| Formula | Space group | Theory | net magnetic moment μ [Bohr magnetons per atom] |
|---|---|---|---|
| 3R-CaSi2 | - | r²SCAN | 0.0 |
| NbSeSCl2 | P-1, triclinic | r²SCAN+rVV10 | 0.0 |
| TlSc4N3 | P6_3/mmc, hexagonal | r²SCAN | 0.0 |
| HfV2O6 | Pmn2_1, orthorhombic | r²SCAN+U | 0.2 |
| CsScMo2O8 | P-3m1, trigonal | r²SCAN | 0.0 |
| CaRuO4 | P2/c | r²SCAN | 0.0 |
| LiMgNiZnGa2 | P3m1, trigonal | r²SCAN | 0.0 |
| AgPt2Se4 | P2/m | r²SCAN+rVV10 | 0.0 |
| Y2Mo4O15 | P21/c | r²SCAN | 0.0 |
| La5AuIn2 | I4/mcm | r²SCAN | 0.0 |
| CuCd2GaSe2S2 | Cm, monoclinic | r²SCAN+rVV10 | 0.0 |
| Sc6As3Se2 | C2/m, monoclinic | r²SCAN | 0.0 |